First-principles data

amorphous SiO2 slab bearing 4.1 OH per square nanometer of surface, band of the Si-O stretch of OH bonded to Si (mixed with the motion of the slab's own bonds; bend of OH bonded to Si; one mode per cell) at the reacting site after the step O-H* + Si2Cl6 → O-Si(SiCl3)Cl2* + HCl (SiCl3 = trichlorosilyl), A_cell = 1.5 nm² by r²SCAN+rVV10 (remark: one small patch, and a learned potential made the glass; the product may have lower forms; less sure, as it couples to atoms that were held) -> contribution of the assigned motion to the band 56 %
β-Si3N4(0001) surface terminated with 6.0 NH2 and 6.0 NH per nm², band of the wag of CH2 bonded to two C (mixed with the bend of CH bonded to two C and Ru; the higher in wavenumber of 2 such; one mode per cell) at the reacting site after the step Ru(chd)(CO)3 → Ru(chd)(CO)2* + CO (chd = 1,3-cyclohexadiene), A_cell = 1.5 nm² by r²SCAN+rVV10 (remark: the product may have lower forms) -> contribution of the assigned motion to the band 71 %